First-principles data

r²SCAN gives a Zn atom (with a share of the trapped electrons; neighbours O at 1.92, 1.93 and 2.03 Å; nearest metal In at 2.65 Å; 4.23 Å from the defect) at interstitial H (charge -1; as a hydroxyl; nearest metals Ga at 2.5 Å, Zn at 2.6 Å, Zn at 2.7 Å, In at 2.7 Å and Zn at 2.8 Å) in amorphous InGaZnO4 (cooled at 270 K/ps) (remark: not checked against measurements; a learned potential made the glass; it may ionize in a larger cell; metals trap two of the electrons, and in HSE06 such forms are almost never as stable as charge +1; includes a lasting rearrangement of the glass; without the cell's charged background, about 0.2 eV higher per unit of positive charge; with the core hole its sign may differ) an initial-state Zn 1s core-level shift (CLS) from the mean Zn binding energy in the defect-free film of 0.07 eV and a Zn 1s binding energy shift without final-state effects, relative to the same atom in the absence of the defect of 0.11 eV.